Calculated properties

- defect complex of an oxygen vacancy and an added nitrogen atom near the a-SiO<sub>2</sub>/a-InGaZnO<sub>4</sub> heterointerface (model 2), 6.6 Å deep in a-InGaZnO<sub>4</sub>, measured from interface 1: HSE06 (remark: one site in one model; the glass itself may hold the carrier; the passivant doesn't stay bonded at the defect; the defect moves or rebonds away from this site; includes a wider rearrangement of the stack; an unsure charge correction; this method missed its lab check) transition level above valence band of amorphous InGaZnO4 (+5/+4) 0.92 eV
- interstitial O near the interface of amorphous Al2O3 on amorphous InGaZnO4, 1.5 Å into the amorphous InGaZnO4 from interface 2, bonded to 1 Al + 1 O at charge 0, bonded to 1 Al + 2 In at charge -2: TASK (remark: one site in one model; the glass itself may hold the carrier; includes a wider rearrangement of the stack; not converged with the cell's size; the same calculation in HSE06 missed its lab check) transition level above valence band of amorphous InGaZnO4 (0/-2) 0.54 eV
- W on Ga's site with added H near the interface of amorphous HfO2 on amorphous InGaZnO4, 1.4 Å into the amorphous InGaZnO4 from interface 1: HSE06 (remark: one site in one model; one charge is only metastable; not checked against measurements) transition level above valence band of amorphous InGaZnO4 (+1/0) 3.70 eV